An O atom (in C10H14IrO4; bonded to C and Ir; O-C 1.28 Å, O-Ir 1.99 Å; one of 2 alike) of the adsorbed product of the step O-H* + Ir(acac)3 → O-Ir(acac)2* + Hacac on hydroxylated α-Al2O3(0001), with 15.3 bridging OH per nm² (coverage 0.73 per nm²) was studied in HSE06 ΔSCF on r2SCAN+rVV10 geometries (remark: its lab check passed, but had no case like this; the product may have lower forms), where its E<sub>B</sub>(O 1s) (adsorbate-free surface E<sub>vac</sub> = 0, calibrated to one experimental line) equals 536.39 eV and its ΔBE(O 1s) vs. the substrate peak equals 2.23 eV.